crystal  case  theory  remark  HOMO level of the slab relative to vacuum [eV]  slab CBM position on the absolute (vacuum) energy scale [eV]
hydroxylated monoclinic HfO2(-111), with 2.3 terminal OH and 2.3 bridging OH per nm²  1.31 nm² cell  r2SCAN+rVV10  the reference surface relaxed to a lower form  -6.82  -1.98